Simulation summary

PBEsol ΔSCF on HSE06 geometries predicts that a Hf atom (bonded to 7 O at 2.06 to 2.25 Å; 2.7 Å from the defect's centre; 4.1 Å into the monoclinic HfO2 from the interface) at interstitial H (charge +1; 5.6 Å into the monoclinic HfO2 from the interface) in a stack of interface model of monoclinic HfO2(001) on a-SiO2 (remark: atoms' shifts narrowly missed their lab check; one small model of the interface; the frozen core made Hf's shifts 21% too large in test molecules) has a defect-induced shift in the Hf 4f binding energy of the same atom of 0.36 eV, a Hf 4f initial-state shift referenced to the same atom without the defect of 0.37 eV and a contribution of final-state screening to the hafnium 4f XPS shift compared with the same atom without the defect of -0.01 eV. PBEsol ΔSCF on HSE06 geometries predicts that a Hf atom (bonded to 6 O at 2.00 to 2.21 Å; 3.8 Å from the defect's centre; 5.6 Å into the amorphous HfO2 from the interface) at an O vacancy (charge 0; 6.6 Å into the amorphous HfO2 from the interface) in a stack of HfO2 on Si(001) (remark: atoms' shifts narrowly missed their lab check; one small model of the interface; the frozen core made Hf's shifts 21% too large in test molecules) has a defect-induced shift in the Hf 4f binding energy of the same atom of -0.03 eV, a Hf 4f initial-state shift referenced to the same atom without the defect of 0.00 eV and a contribution of final-state screening to the hafnium 4f XPS shift compared with the same atom without the defect of -0.03 eV. HSE06 ΔSCF predicts that a Hf atom (bonded to 6 O at 1.98 to 2.29 Å; 2.3 Å from the defect's centre; 0.5 Å into the amorphous HfO2 from the interface) at an O vacancy (charge +2; 0.9 Å into the amorphous InGaZnO4 from the interface) in a stack of non-crystalline HfO2 layer over a non-crystalline InGaZnO4 underlayer (remark: atoms' shifts narrowly missed their lab check; one small model of the interface; includes a wider rearrangement of the stack; the frozen core made Hf's shifts 21% too large in test molecules) has a defect-induced shift in the Hf 4f binding energy of the same atom of 0.53 eV. HSE06 ΔSCF on r²SCAN geometries gives the H-Hf pair (H_i–Hf_Zr) in monoclinic zirconia (charge -1, atom: Hf with 7 O at 2.05 to 2.24 Å, part of the defect) (remark: such values missed their lab check, which had only other elements; the frozen core may make Hf's shifts 10 to 20% too large) a ΔEB(Hf 4f) relative to Hf_Zr (q = 0) of -0.43 eV.